Task: estimate the B3LYP-D4/C-PCM with 12 explicit outer waters result for [Sn(C2H4NO2)(OH)5]2− in water (octahedral, singlet, ligand bound by 1 amine N; ligand, in any protonation state: glycinate).
Answer: average Sn–N(amino) bond distance 2.283 Å, average Sn–OH bond length 2.080 Å, number of H-bonds donated to outer-shell waters 5 and number of H-bonds accepted by the solute from the outer waters 12